First-principles data

rev-vdW-DF2 run on CH3CHOH on the cymene-covered Ru(0001) surface (0.6 cymene nm⁻²), 1.59 nm² cell, cymene: p-cymene (remark: this method missed its lab check on clean surfaces; the clean surface's cell may differ in width) finished: shift in adsorption energy vs. the clean surface (positive if weaker) = 0.12 eV
r²SCAN+rVV10//rev-vdW-DF2 run on N2H4 adsorbed on Mo(110) precovered with 1.1 PhMe per nm², surface cell area 1.75 nm² (remark: the same calculation in rev-vdW-DF2 missed its lab check on clean surfaces; the clean surface's cell may differ in width) finished: shift in adsorption energy vs. the clean surface (positive if weaker) = 0.24 eV
rev-vdW-DF2 run on SiCl4 adsorbed on the (100) face of CoSi terminated by both cobalt and silicon and already bearing 13.7 silicon adatoms per square nanometer, surface cell area 1.17 nm² (remark: this method missed its lab check on clean surfaces; it binds differently on the clean surface) finished: shift in adsorption energy vs. the clean surface (positive if weaker) = 0.19 eV
rev-vdW-DF2 run on atomic H adsorbed on Ir(111) precovered with 5.0 CH3C per nm², 1.61 nm² cell (remark: this method missed its lab check on clean surfaces; the clean surface's cell may differ in width) finished: shift in adsorption energy vs. the clean surface (positive if weaker) = 0.05 eV
RPBE//rev-vdW-DF2 run on HCO adsorbed on the Rh(111) surface precovered with 9.9 × 10^14 F atoms/cm², surface cell area 1.01 nm² (remark: the same calculation in rev-vdW-DF2 missed its lab check on clean surfaces; an adsorbed state may be short-lived) finished: shift in adsorption energy vs. the clean surface (positive if weaker) = 0.46 eV
optB88-vdW//rev-vdW-DF2 run on Ta(CH3)3Cl2/Si-terminated TaSi2(10-12) with an I precoverage of 6.5 nm⁻², surface cell area 1.53 nm² (remark: the same calculation in rev-vdW-DF2 missed its lab check on clean surfaces; the surface itself rearranges; an adsorbed state may be short-lived; the search may have missed a lower arrangement of the layer; it binds differently on the clean surface) finished: shift in adsorption energy vs. the clean surface (positive if weaker) = 0.46 eV